Calculated properties

RuPdSi4 (R-3m), neutral Ru vacancy, 24-atom cell, from the pure elements by DFT (PBEsol) => formation enthalpy 1.9 eV
WMoSe3Te (P3m1, no. 156), neutral antisite Se on the W sublattice (Se_W), 24-atom cell, from the pure elements by revPBE (remark: doubtful: it includes the strain energy of another functional's geometry) => formation enthalpy 4.0 eV
MoSSe (P3m1), neutral Se vacancy (site 2 of 4), 36-atom cell, from the pure elements by DFT-LDA (remark: doubtful: it includes the strain energy of another functional's geometry) => formation enthalpy 2.9 eV
B4SbP3 (P-43m, no. 215), neutral P vacancy (V_P), 32-atom cell, from the pure elements by PET-OMat-S (machine-learned potential) => formation enthalpy 5.2 eV
Ge3Si3N8 (R3), neutral N vacancy (next to 2 Ge and 1 Si), 28-atom cell, from the pure elements by SevenNet-0 (machine-learned potential) => formation enthalpy 2.5 eV
Cd3SSe2 (P-3m1, no. 164), neutral antisite Se on the S sublattice (Se_S), 24-atom cell, from the pure elements by DFT (PBE) (remark: doubtful: it includes the strain energy of another functional's geometry) => formation enthalpy 0.2 eV
ordered Hf0.75Zr0.25C (Cmmm, no. 65), neutral Zr vacancy (V_Zr), 32-atom cell, from the pure elements by DFT (PBEsol) => formation enthalpy 9.6 eV
MgAg6Zn (P4/mmm), neutral Zn-on-Mg antisite, 32-atom cell, from the pure elements by MACE-MPA-0 (machine-learned potential) => formation enthalpy 0.5 eV
Si5C (C2/m, no. 12), neutral Si vacancy (V_Si) (site 3 of 5), 24-atom cell, C-rich by DFT (PBE) => formation enthalpy 2.7 eV
WMoS3Se (P3m1, no. 156), neutral S vacancy (V_S) (site 1 of 3), 24-atom cell, from the pure elements by MACE-MPA-0 (machine-learned potential) (remark: doubtful: it includes the strain energy of another functional's geometry) => formation enthalpy 2.8 eV
HfZrO4 (P21/c), neutral O vacancy (next to 2 Hf and 1 Zr), 36-atom cell, from the pure elements by MACE-MPA-0 (machine-learned potential) => formation enthalpy 5.6 eV
Hf4S2Se3Te3 (P3m1, no. 156), neutral Te vacancy (V_Te) (site 3 of 3), 36-atom cell, from the pure elements by MACE-MPA-0 (machine-learned potential) (remark: doubtful: it includes the strain energy of another functional's geometry) => formation enthalpy 2.0 eV
Ni2SbTe2 (P6_3/mmc, no. 194), neutral Te vacancy (V_Te), 30-atom cell, from the pure elements by SevenNet-0 (machine-learned potential) (remark: doubtful: it includes the strain energy of another functional's geometry) => formation enthalpy 1.1 eV
hexagonal CuS, neutral S vacancy (V_S) (5-fold site), 36-atom cell, S-rich by r2SCAN meta-GGA => formation enthalpy 3.0 eV
GeSiO4 (C2221), neutral O vacancy (site 1 of 2), 24-atom cell, from the pure elements by DFT (PBE) (remark: doubtful: it includes the strain energy of another functional's geometry) => formation enthalpy 3.6 eV
ZrHfS2Se2 (P-3m1), neutral S-on-Se antisite, 24-atom cell, from the pure elements by DFT (PBEsol) (remark: doubtful: it includes the strain energy of another functional's geometry) => formation enthalpy -0.5 eV
RhCo (R-3m, no. 166), neutral Co vacancy (V_Co), 32-atom cell, Rh-rich by SevenNet-0 (machine-learned potential) => formation enthalpy 1.1 eV
PbTiO3 (P4mm, no. 99), neutral O vacancy (V_O) (next to 2 Ti), 30-atom cell, from the pure elements by DFT-LDA => formation enthalpy 5.4 eV
Mo4Se4TeS3 (Cm, no. 8), neutral S vacancy (V_S) (site 3 of 3), 24-atom cell, from the pure elements by PBE+D3(BJ) => formation enthalpy 3.4 eV
diamond-cubic Ge (Fd-3m), neutral Ge interstitial, 32-atom cell, from the pure elements by DFT (PBEsol) => formation enthalpy 3.4 eV
InGa3Al2As6 (P3m1, no. 156), neutral antisite In on the Al sublattice (In_Al) (site 1 of 2), 36-atom cell, from the pure elements by DFT (PBE) (remark: doubtful) => formation enthalpy 0.5 eV
Sc2PbSnO6 (R3, no. 146), neutral Sc vacancy (V_Sc) (site 2 of 2), 30-atom cell, from the pure elements by DFT-LDA (remark: doubtful: it includes the strain energy of another functional's geometry) => formation enthalpy 10.0 eV
In2PAs (R3m), neutral As vacancy, under +3% of biaxial strain in the (0001) plane ({111} on the underlying cubic axes), 28-atom cell, from the pure elements by DFT (PBEsol) (remark: doubtful: it includes the strain energy of another functional's geometry) => formation enthalpy 2.8 eV
TiNb2Mo2N5 (P3m1), neutral Nb vacancy (site 1 of 2), 40-atom cell, from the pure elements by PET-MAD-S 1.6 (machine-learned potential) => formation enthalpy 2.5 eV
Li2AuAlAs2 (R3m), neutral Li vacancy (4-fold site), 24-atom cell, from the pure elements by revPBE+D3(BJ) (remark: doubtful: it includes the strain energy of another functional's geometry) => formation enthalpy 1.3 eV
Cd2PI (P3m1), neutral P interstitial, 36-atom cell, from the pure elements by DFT (PBEsol) => formation enthalpy 1.3 eV
ferroelectric LiTaO3, neutral Li vacancy (V_Li), 40-atom cell, from the pure elements by DFT (PBEsol) => formation enthalpy 5.1 eV
IrWO5 (Amm2, no. 38), neutral Li interstitial (Li_i), 28-atom cell, from the pure elements by vdW-DF2 (remark: doubtful: it includes the strain energy of another functional's geometry) => formation enthalpy -3.0 eV
BiSbSeTe2 (R3m), neutral Bi-on-Sb antisite, 35-atom cell, from the pure elements by PET-MAD-S 1.6+D3(BJ) (machine-learned potential) => formation enthalpy -0.4 eV
Ag6InSn (P4/mmm, no. 123), neutral Ag vacancy (V_Ag) (next to 8 Ag and 4 In), 32-atom cell, from the pure elements by MACE-MPA-0 (machine-learned potential) => formation enthalpy 0.5 eV
MgCoO2 (Pc, no. 7), neutral Mg vacancy (V_Mg), 32-atom cell, from the pure elements by DFT (PBEsol) => formation enthalpy 4.2 eV
ordered Mg0.5Zn0.5Se (P3m1, no. 156), neutral antisite Se on the Zn sublattice (Se_Zn), 36-atom cell, from the pure elements by MACE-MPA-0 (machine-learned potential) => formation enthalpy 3.0 eV